formula; case; theory; remark; log10(rate on Mo(110) / rate on hydroxylated SiC) at 250 °C; log10(rate on Mo(110) / rate on hydroxylated SiC) at 400 °C; log10(rate on Mo(110) / rate on hydroxylated SiC) at 550 °C
bare Mo(110) versus 4H-SiC(0001), with one OH on each top Si atom; "initial uptake of MoCl5 after the inhibitor (dimethylamino)trimethylsilane (100 Pa; a full layer wherever it stays), precursor at 10 Pa"; transition-state theory on rev-vdW-DF2//r²SCAN+rVV10 (no better than guessing on published processes); "this method missed its lab check on sticking probabilities; first steps on ideal surfaces, not a film's selectivity; this approach missed its lab check on selectivity; uptake on Mo(110) may be too high; uptake on hydroxylated SiC may be too high"; 9.4; 8.7; 8.2